formula & symmetry & case & theory & remark & principal ²⁷Al hyperfine value (smallest in size) [MHz] & principal ²⁷Al hyperfine value (middle in size) [MHz] & principal ²⁷Al hyperfine value (largest in size) [MHz] \\
\hline
alpha-Al2O3 & R-3c & Ga on Al's site next to a vacancy of Al, charge -2, spin 1/2, about C1 symmetry, nucleus: Al with 6 O at 1.83 to 2.00 Å, 2.0 Å from the atom with the most spin & DFT-HSE06 & the isotropic part lacks core polarization & -9.60 & -12.4 & -12.6 \\
wurtzite AlN & - & iron substitutional on aluminum, charge +1, spin 2, about C3v symmetry, nucleus: Al with 4 N at 1.88 to 1.94 Å, 3.06 Å from the atom with the most spin, mean of 3 alike & DFT-HSE06 & the isotropic part lacks core polarization & 1.93 & 2.15 & 4.07 \\